Simulation summary

Formula  Symmetry  System  Method  Remark  Result
gas-phase reaction Ru(dmbd)(CO)3 → Ru(dmbd)(CO)2 + CO  -  dmbd: 2,3-dimethylbutadiene  r²SCAN+rVV10//PBE0-D3(BJ)  the same calculation in ωB97M-V missed its lab check  reaction enthalpy at 298 K 189.0 kJ/mol
one In atom on free-standing pristine monolayer InSe  -  where it lands  r²SCAN+rVV10  -  Bader charge of In 0.67 e; shortest In-Se distance 3.06 Å
ZnSe (zinc(II) selenide)  F4̄3m, #216  intrinsic stacking fault (ISF) on (111)  PBEsol on r²SCAN geometries  the same calculation in r2SCAN missed its lab check  fault energy 19.6 mJ/m²
a-Si₃N₄ with 4.3 NH₂/nm² and 4.3 NH/nm²  -  N atom (bonded to 2 C and Hf; one of 3 alike) of intact adsorbed Hf(NMe2)4, adsorbed at an areal density of 0.86/nm²  HSE06 ΔSCF on r²SCAN+rVV10 geometries  its lab check passed, but had no case like this; one small patch, and a learned potential made the glass; the surface is metastable, as it has a lower form; a bond of the surface opens  core-level N 1s binding energy (from the vacuum level of the adsorbate-free surface, calibrated to one measured line) 402.27 eV; core-level N 1s binding-energy shift (relative to the substrate's own line) 1.20 eV
isolated neutral Rb–Pd atom pair  -  ΔE = E_pair − ΣE_atom, lowest electronic state identified  scalar-relativistic ωB97M-V  not checked against measurements  interaction energy (0.7 Å apart) 841.3 eV; interaction energy (0.8 Å apart) 516.1 eV; interaction energy (0.9 Å apart) 314.1 eV; interaction energy (1 Å apart) 192.2 eV; interaction energy (1.1 Å apart) 119.7 eV; interaction energy (1.2 Å apart) 75.65 eV
diamond cubic Si  Fd-3m  interstitial Ca, charge +1, spin 1/2, about C3v symmetry, nucleus: Si with 4 Si at 2.31 to 2.51 Å and 1 Ca at 2.55 Å, 2.55 Å from the atom with the most spin  PBEsol on HSE06 geometries  probably depends on the cell's size; the isotropic part lacks core polarization  isotropic ²⁹Si hyperfine coupling a -98.1 MHz; axial ²⁹Si hyperfine coupling b (A∥ = a + 2b) -1.27 MHz
Zn/Ta co-substituted wurtzite GaN with cation-site fractions of 16.7% Zn and 8.33% Ta  -  fully relaxed, single Ga₃₆Zn₈Ta₄N₄₈ SQS  r²SCAN  not checked against measurements  longitudinal sound speed along c at open circuit 7.26 km/s
AlN(0001) with every outermost Al atom capped, 75% by NH₂ and 25% by NH₃  -  bis(dimethylamino)dimethylsilane adsorbed, A = 1.00 nm², P = 10 Pa  transition-state theory on ωB97M-V//r²SCAN+rVV10  not checked against measurements; the polar slab has an unscreened field  log10 of the equilibrium fractional coverage by the intact molecule, ignoring reactions (250 °C) -7.9
B2 NiAl  Pm-3m  Ni on Al's site  GGA-PBEsol  not checked against measurements  relaxation volume -3.2 Å³; slope of the formation energy with tensile biaxial strain in the (001) plane 24 meV/%; slope of the formation energy with tensile strain under uniaxial stress along [100] 7 meV/%
solid Ru(C5H4F)2 (C5H4F has SMILES Fc1cc[cH-]c1)  -  molecular solid, space group: P21/c, formula units per primitive cell: 4, packing: hypothetical, from the Fe analog  r²SCAN-D4//rev-vdW-DF2  the same calculation in rev-vdW-DF2 missed its lab check on differences between like compounds  static sublimation energy (no vibrations) 91.7 kJ/mol; sublimation enthalpy at 298 K 85.8 kJ/mol; D4 dispersion part of the static sublimation energy 50.3 kJ/mol
InN  P63mc  I1 stacking fault on (0001), under 2% tensile biaxial strain in the plane  r²SCAN  not checked against measurements  fault energy 56.0 mJ/m²
amorphous indium gallium zinc oxide with an atomic ratio of In:Ga:Zn = 4:2:3  -  O atom (bonded to 2 In and 1 Zn; 3.30 Å from the defect) at interstitial H (charge +1; as a hydroxyl; nearest metals Ga at 2.5 Å, In at 2.5 Å, In at 2.6 Å, Ga at 2.7 Å and In at 2.8 Å)  r²SCAN  not checked against measurements; a learned potential made the glass; without the cell's charged background, about 0.2 eV higher per unit of positive charge; with the core hole its sign may differ  initial-state O 1s binding-energy shift (relative to its element's mean in the defect-free film) 0.00 eV; initial-state O 1s binding-energy shift (relative to the same atom without the defect) 0.14 eV
amorphous MoO₃ slab with a surface OH density of 4.1 per nm², modeling the native oxide on molybdenum  -  HfCl4 adsorbed on a full inhibitor layer of aniline (bound by aniline + OH* → C6H6N* + H2O; 2.7 per nm²), surface cell area 1.46 nm²  r²SCAN+rVV10  one patch of a glass that a learned potential made  shortest distance from the molecule's Hf to the surface's O 2.15 Å; height of the precursor's Hf above the undisturbed layer's top heavy atom -1.7 Å; net Bader charge of the adsorbed molecule -0.08 e
Ti₃SiC₂ (titanium silicocarbide)  P6₃/mmc, #194  Cu diffusion via vacancies, substitutional on the Si site, paired with V_Si  r²SCAN  not checked against measurements; activation energies built on it missed their lab check  migration barrier (within the (001) plane) 0.74 eV; top of the highest hop in which the guest moves (above the lowest guest-vacancy pair) 0.52 eV
the aqueous cleavage of the Si-O bond of Si(CH3)(OH)2-OSi(OH)3 (a cluster model of a low-k organosilicate) by H3PO4  -  3 further explicit waters, etchant at 1 mol/L, a second alternative to the lowest path found, associative path  LC-ωPBE-D3(BJ)/SMD//B3LYP-D4  this method missed its lab check  Gibbs energy barrier at 25 °C (largest rise from the reactants or any minimum reached first) 95.2 kJ/mol
La- and Nb-codoped o-ZrO₂ (Pca2₁), La at 3.12% and Nb at 3.12% of the cation sublattice  -  fully relaxed at zero stress, one Zr₃₀LaNbO₆₄ special quasirandom structure, uniform switching path that exchanges the polar and spacer layers  r²SCAN  not checked against measurements; another path to the same state is lower  switching barrier 65.7 meV per formula unit
Sb on Ta's site in amorphous Ta2N  -  mean over sites  RPBE on r²SCAN geometries  not checked against measurements; a learned potential made the glass  substitution energy (against bulk Sb and bulk Ta) 2.24 eV
Nb (niobium metal)  Im3̄m, #229  isolated [111] wire in vacuum, 0.75 nm in diameter,, 7-atom repeat unit  RPBE on rescaled r²SCAN geometries  this method missed its lab check on elements' work functions  work function 3.59 eV
BCl2 adsorbed on Mo(321) precovered with 23.4 B per nm²  -  1.11 nm² cell  optB88-vdW//rev-vdW-DF2  the same calculation in rev-vdW-DF2 missed its lab check on clean surfaces; the layer has a lower arrangement that the search missed  formation energy (against HCl(g), BH3(g) and H2(g)) -2.81 eV
3C-SiC  F-43m  Ru on Si's site, neutral  PBEsol (partly with r²SCAN force constants) + T-matrix and Boltzmann transport  the same calculation in r2SCAN missed its lab check; may not be converged in the phonon mesh; rough, as it's largely extrapolated to long waves; from a small supercell, whose images affect the defect strongly  lattice thermal conductivity at 300 K (1e21 defects/cm³) 71.2 W/(m K)
zinc-blende Si₀.₅Ge₀.₅  -  Hᵢ defect, an ordered alloy, charge 0, spin 1/2, about C3v symmetry, nucleus: Ge with 4 Si at 2.40 to 2.42 Å, 4.0 Å from the atom with the most spin, mean of 3 alike  PBEsol on HSE06 geometries  this charge is never the stable one; probably depends on the cell's size; sensitive to the k-mesh; the isotropic part lacks core polarization  isotropic ⁷³Ge hyperfine coupling a -1.33 MHz; axial ⁷³Ge hyperfine coupling b (A∥ = a + 2b) -1.08 MHz
amorphous indium gallium zinc oxide with an atomic ratio of In:Ga:Zn = 1:3:6  -  Ga atom (neighbours O at 1.81, 1.81 and 1.81 Å; nearest metal Ga at 2.73 Å; 1.76 Å from the defect) at an O vacancy (charge +1; the missing O was bonded to 2 Ga and 1 Zn; nearest metals Ga at 1.6 Å, Ga at 1.8 Å, Zn at 2.5 Å, Ga at 3.4 Å and Zn at 3.5 Å)  LAK on r²SCAN geometries  not checked against measurements; a learned potential made the glass; the isotropic part lacks core polarization; this form is never the stable one in HSE06  isotropic ⁶⁹Ga hyperfine coupling 474 MHz; principal ⁶⁹Ga hyperfine value (smallest in size) 417 MHz; principal ⁶⁹Ga hyperfine value (middle in size) 418 MHz; principal ⁶⁹Ga hyperfine value (largest in size) 588 MHz
HfO2  Pca21  interstitial Ti, with the pure elements as reservoirs  rev-vdW-DF2 with HSE06 band edges  a lower state may be missing; not checked against measurements  formation energy with Fermi level in mid gap 2.45 eV; most stable charge with Fermi level in mid gap 3 e
gas-phase reaction Ba(NEtMe)2 → BaH(NEtMe) + MeN=CHMe  -  -  PBE0-D3(BJ)  not checked against measurements; the saddle lies below the separated products  activation enthalpy at 298 K (one step) 97.6 kJ/mol; activation entropy at 298 K and 1 bar (one step) 3 J/(mol K)